When Ga<sub>2</sub>B<sub>5</sub>N<sub>6</sub>P (R3m) is calculated with PET-OMAD-S (machine-learned potential), the c<sub>44</sub> is 145.8 GPa, the Voigt-Reuss-Hill Poisson ratio ν<sub>VRH</sub> is 0.246 and the estimated Vickers hardness (empirical correlation) is 22.86 GPa.